DFT results

Task: estimate the r2SCAN result for CoSbS (P213).
Answer: magnetic moment 0.00 μB per atom

Q: What does PBE give for ZrTa8Se (P4/nmm)?
A: The magnetic moment is 0.00 μB per atom.

Q: What does rev-vdW-DF2 give for CdI2-type SiS2 (P-3m1)?
A: The magnetic moment is 0.00 μB per atom.

Q: What does r2SCAN+rVV10 give for ScMgCsTeSe2 (Cmcm)?
A: The magnetic moment is 0.00 μB per atom.

Task: estimate the PBE result for AlIrLa (P4/nmm).
Answer: magnetic moment 0.00 μB per atom

Q: What does r2SCAN give for TlCsF3 (Fm-3m)?
A: The magnetic moment is 0.00 μB per atom.

Task: estimate the r2SCAN result for Cd7MgK2 (I4/mmm).
Answer: magnetic moment 0.00 μB per atom

Task: estimate the r2SCAN+rVV10 result for TaBr3 (P-62m).
Answer: magnetic moment 0.00 μB per atom

Task: estimate the r2SCAN+rVV10 result for Cs2Al5F17 (Immm).
Answer: magnetic moment 0.00 μB per atom

Q: What does r2SCAN+rVV10 give for Sn2Th3Se8 (R-3m)?
A: The magnetic moment is 0.00 μB per atom.

Q: What does r2SCAN give for MoNbKO6 (Pm)?
A: The magnetic moment is 0.00 μB per atom.

Q: What does r2SCAN give for Mn4YB4 (P42/nmc)?
A: The magnetic moment is 1.07 μB per atom.